{"compound": "MoTaRbSe4", "space_group": "Pmm2", "method": "r²SCAN+rVV10", "net magnetization [μB per atom]": 0.00}
{"compound": "Sn2Ca3As2Se2", "space_group": "P-3m1", "method": "r²SCAN", "net magnetization [μB per atom]": 0.00}
{"compound": "CaMg2SbI3", "space_group": "P-3m1", "method": "r²SCAN", "net magnetization [μB per atom]": 0.00}
{"compound": "Ba8As2Se5", "space_group": "I4/mmm", "method": "HSE06+D3", "net magnetization [μB per atom]": 0.00}